Computed values

ordered In0.25Ga0.5Al0.25P (space group P3m1), (11-20) facet, t_film = 9.8 Å
functional: PET-OMat-S+D3(BJ) (machine-learned potential)
specific surface energy: 0.86 J/m^2

Y2Te3 (space group Fddd), (010) facet, t_film = 12.1 Å
functional: HISS
remark: doubtful: it includes the strain energy of another functional's geometry
specific surface energy: 0.38 J/m^2